Simulation summary

compound, space group, system, functional, remark, resistivity from phonons at 300 K (in the basal plane) [μΩ cm], resistivity from phonons at 300 K (along c) [μΩ cm], electron-phonon coupling constant λ, electrons' mean free path at 300 K [nm], measured
GaO₄Zn₃, I-42m, -, DFT (PBEsol), -, 17.36, 18.25, 0.272, 15.65, -
GaHf₂N, R3m, at 5 GPa, r2SCAN meta-GGA, -, 18.20, 35.14, 0.369, 7.631, -
Zr2PdCu3In2, P-4m2, -, r2SCAN meta-GGA, -, 19.61, 19.25, 0.231, 11.07, -
InRu₂Sn, P4/mmm, -, r2SCAN meta-GGA, -, 6.224, 5.763, 0.185, 21.90, -
C₄Si₂Ti₃V₃, P3m1, on the lattice of Ti3Ta3C4Si2, DFT (PBEsol), -, 28.72, 77.38, 0.516, 5.072, -
C₂Hf₃N₂Zr, P4mm, on the lattice of Hf3TiC2N2, DFT (PBEsol), -, 8.701, 19.62, 0.336, 13.62, -
Ni2CuAl2, P3m1, -, r2SCAN meta-GGA, -, 10.13, 23.01, 0.458, 7.113, -
SrAuGa3, I4mm, on the lattice of SrNiGa3, r2SCAN meta-GGA, -, 13.05, 17.11, 0.450, 9.708, -
BaMgPdSr, R3m, -, r2SCAN meta-GGA, -, 42.50, 41.20, 0.262, 9.227, -
CuLuSn, P6₃mc, -, r2SCAN meta-GGA, -, 14.29, 43.94, 0.079, 33.00, -
Al₃Cu₄W, P4/mmm, -, r2SCAN meta-GGA, doubtful, 17.30, 27.03, 0.482, 12.49, -
B₂Ni₂Ta, I4/mmm, -, r2SCAN meta-GGA, -, 19.25, 7.482, 0.309, 8.361, -
ZnCu, P-6m2, -, r2SCAN meta-GGA, -, 4.690, 3.487, 0.301, 19.49, ZnCu (Pm-3m): resistivity 6 μΩ cm (298 K)
NbNi₆Si, P-6m2, on the lattice of NbNi6Ga, r2SCAN meta-GGA, -, 38.60, 10.93, 0.142, 10.09, -
YNi2Ge2, I4/mmm, -, DFT (PBEsol), -, 29.59, 15.30, 0.437, 5.762, -
AgSnZr, P6₃mc, -, r2SCAN meta-GGA, -, 139.9, 24.60, 0.390, 5.664, -